DFT results

According to r2SCAN+rVV10, the band of the antisymmetric C-H stretch of CH3 bonded to O (6 modes per cell) at the reacting site before the step O-Hf(OMe)3* + H2O → O-Hf(OH)(OMe)2* + MeOH (earlier: Hf(OMe)4 monomer binds at O-H and loses OMe as MeOH) on α-cristobalite SiO2(101) surface with 4.9 single silanol groups per nm² (lateral cell size 1.6 nm²) (remark: not checked against measurements) has an infrared intensity I_⊥ (per cell, field perpendicular to the surface plane) of 41 km/mol.